Computed values

Task: estimate the PET-OMAD-S (machine-learned potential) result for orthorhombic AlIn2BAs4 (Amm2, orthorhombic).
Answer: formation energy from the elements -0.03 eV/atom

Task: estimate the PBEsol result for Sr2Ca3Bi2O2 (P-4m2).
Answer: formation energy from the elements -1.80 eV/atom

Q: What does PBEsol give for rhombohedral RhCs3F6 (R-3, rhombohedral)?
A: The c11 is 44.52 GPa, the c12 is 28.82 GPa, the c13 is 25.05 GPa, the c33 is 43.04 GPa and the c44 is 9.64 GPa.

Task: estimate the r2SCAN result for trigonal ZnMg5Te6 (P-31m, trigonal).
Answer: mass density 5.085 g/cm³, mean nearest-neighbour distance 2.942 Å, lattice constant a 7.261 Å, lattice parameter c 6.812 Å, average distance from Mg to its 6 nearest neighbors 2.966 Å and average distance from Zn to its 6 nearest neighbors 2.925 Å

Task: estimate the WC result for tetragonal Ti2CuAs3 (P-4m2, tetragonal).
Answer: V/N 15.8 A^3/atom

Q: What does HSE06 give for TiSiO4 (Cmmm)?
A: The calculated Eg (direct) is 2.659 eV.

Q: What does HISS give for orthorhombic FeNa2Br4 (Cmmm, orthorhombic)?
A: The calculated VBM–CBM gap is 5.12 eV.

Q: What does rVV10 give for monoclinic ZnSbO2F (P21/m, monoclinic)?
A: The ⟨dNN⟩ (Zn site, 4-fold coordination) is 2.052 Å.

Task: estimate the BEEF-vdW result for hexagonal BeAgAs (P63/mmc, hexagonal) (remark: doubtful: the gap is so narrow that the bands may be crossed or inverted).
Answer: calculated Eg (direct) 0.323 eV

Q: What does TASK give for TlZnInCl6 (P312) (remark: doubtful)?
A: The CBM effective mass is 1.51 m_e.

Task: estimate the r2SCAN result for cubic silver tetracyanoborate (P-43m, cubic) (+2.25% uniaxial strain along [111], other dimensions held).
Answer: lowest zone-centre optic mode frequency (negative when imaginary) 52.57 cm^-1, direction-averaged optical dielectric constant 2.386, long-wavelength index of refraction (isotropic average) 1.545 and birefringence Δn (ne − no) 0.011

Q: What does rMGGAC give for monoclinic TaRbSI2Cl2 (C2, monoclinic) (remark: doubtful)?
A: The direction-averaged hole mass mh (harmonic mean) is 2.029 m_e.